We ran HSE06 on N on O's site near the interface of amorphous HfO2 on amorphous InGaZn4O7 (0.8 Å into the amorphous InGaZn4O7 from interface 2, at a site bonded to 1 Hf + 1 In + 2 Zn) (remark: one site in one model; a metastable level; the glass itself may hold the carrier; includes a wider rearrangement of the stack; this method missed its lab check) and found that its (+1/0) charge transition level above the VBM of amorphous InGaZn4O7 is 2.38 eV, its E_C − E_t (+1/0, a-InGaZn4O7) is 0.09 eV, its (+1/0) charge transition level above the VBM of amorphous HfO2 is 2.41 eV and its E_C − E_t (+1/0, a-HfO2) is 3.15 eV.